Computed values

Calculations on the band of the umbrella of SiH3 bonded to Si (one mode per cell) at the reacting site after the step Si2H6(g) → Si2H5* + H* (at two bonded surface atoms (bare Ge and bare Ge)) on otherwise H-terminated Si(110) (1.3 nm² supercell) with rev-vdW-DF2 (remark: not checked against measurements; the product may have lower forms) yield an IR intensity per cell from the dynamic dipole normal to the surface of 27 km/mol.